Calculated properties

LaBa₃Sb₂O₉ (P-3m1) was studied in DFT (r2SCAN), where its plasma frequency equals 2.09 eV, its rms Fermi velocity equals 5.33 ×10⁵ m/s, its resistivity times mean free path equals 63.4 ×10⁻¹⁶ Ω m², its lowest plasma frequency equals 0.60 eV, its highest plasma frequency equals 2.52 eV and its resistivity times mean free path along best axis equals 43.9 ×10⁻¹⁶ Ω m². Within DFT (r2SCAN), Zn₂Au₃Ti (P4/mmm) is found to have a sizes of spin moments (with spin-orbit coupling, Ti) of 0.78 μB.